| crystal | symmetry | case | experimental value | method | remark | result |
|---|---|---|---|---|---|---|
| VCo2NiSi5 | Imm2, #44 | (100) surface plane, slab thickness = 5.6 Å | - | r²SCAN | - | surface energy 2.1 J/m² |
| In2NAs | Pmc2_1, #26 | (110) surface plane, slab thickness = 16.9 Å | - | PBEsol | - | electron affinity 4.7 eV |
| ScCoP | Pnma, #62 | (010) surface plane, slab thickness = 5.6 Å | - | r²SCAN+rVV10 | - | density of states within about 0.2 eV of the Fermi level 0.540 states/eV per atom |
| ordered Na0.5Li0.5BeP | P-3m1, #164 | (11-20) surface plane, slab thickness = 5.5 Å | - | PBEsol | - | surface energy 1.0 J/m² |
| Ca4IrZn | C2/c, #15 | (001) surface plane, slab thickness = 5.5 Å | - | PBEsol | - | surface energy 0.5 J/m² |
| MgVSiO5 | Cc, #9 | neutral vacancy on the vanadium sublattice, periodic cell with 32 atoms | - | r²SCAN | doubtful | largest spin moment on one atom 0.549 μB |
| HfTaC2 | P4/nmm, #129 | (110) surface plane, slab thickness = 9.0 Å | - | SG4 | - | density of states within about 0.2 eV of the Fermi level 0.214 states/eV per atom |
| Ta3Ru4Al | P4/mmm, #123 | - | - | r²SCAN | - | density of states within about 0.4 eV of the Fermi level 0.529 states/eV per atom |
| La2WN4 | Fddd, #70 | (010) surface plane, slab thickness = 8.0 Å | - | HSE06 | - | computed smallest direct gap 1.824 eV |
| Rb2RhCo2S4 | Fmmm, #69 | (110) surface plane, slab thickness = 7.4 Å | - | r²SCAN | - | surface energy 0.9 J/m² |
| CrFeCo2 | P4/mmm | neutral Cr vacancy, 32-atom cell, from the pure elements | - | r²SCAN | doubtful: the run may have ended in a false, metastable or unconverged electronic or spin state | formation energy 5.8 eV |
| CdBi2PbO6 | R3, #146 | N-on-O substitution (site 1 of 2), on 1 of 24 sublattice sites | - | r²SCAN | - | net spin moment of the cell 1 μB; largest spin moment on one atom 0.568 μB |
| RuCo4Si5 | P4/mmm, #123 | (110) surface plane, slab thickness = 8.0 Å | - | HSE06 | - | density of states within about 0.2 eV of the Fermi level 0.307 states/eV per atom |
| ordered ZnS0.5Se0.5 | Pmc2_1, #26 | neutral vacancy on the Se sublattice (site 2 of 2), 32-atom cell, μi = μi(pure element) | - | r²SCAN | - | formation energy 3.6 eV |
| Cr12Ir3Rh | Fm-3, #202 | - | - | SevenNet-l3i5 (machine-learned potential) | - | formation energy -0.1 eV per atom |
| ordered Mg0.5Cd0.5Se0.75Te0.25 | C2, #5 | Cl-on-Se substitution (site 2 of 2), on 1 of 12 sublattice sites | - | HSE06 | - | computed widest gap near the Fermi level 2.157 eV; computed gap between filled and empty levels 0.000 eV |
| Sr3In2As4 | C2/m, #12 | (010) surface plane, slab thickness = 8.7 Å | - | HSE06 | - | computed smallest direct gap 1.079 eV |
| Rh3Sn7 | Im-3m, #229 | neutral vacancy on the Sn sublattice (7-fold site), 40-atom cell, Sn-rich growth conditions | - | PBEsol | doubtful | formation energy 0.7 eV |
| La5RuSn2 | Pbam, #55 | - | - | r²SCAN | - | density of states within about 0.4 eV of the Fermi level 0.803 states/eV per atom |
| Hf12ZrAl3 | P4/mmm, #123 | neutral Al on the Hf site (site 4 of 5), periodic cell with 32 atoms | - | MGGAC | - | density of states within about 0.4 eV of the Fermi level 0.900 states/eV per atom |
| CuInS2 | Pnma | - | CuInS2 (chalcopyrite, I-42d): band gap 1.5 eV | HSE03+SOC | - | computed smallest direct gap 1.232 eV |
| ordered Mg0.75Zn0.25O | Imm2, #44 | - | - | HSE06 | - | lattice constant a 3.479 Å; lattice constant b 8.478 Å; lattice constant c 6.014 Å |
| Bi3SbSe6 | P2_1/m, #11 | (010) surface plane, slab thickness = 6.1 Å | - | PBEsol | doubtful: the cells may differ in a second way, such as a distortion that only some of them made, so their differences needn't come from the stated change | electron affinity 4.1 eV |
| YPd5Ga | P4/mmm, #123 | neutral vacancy on the Y sublattice, periodic cell with 28 atoms | - | vdW-DF-cx | - | density of states within about 0.4 eV of the Fermi level 0.677 states/eV per atom |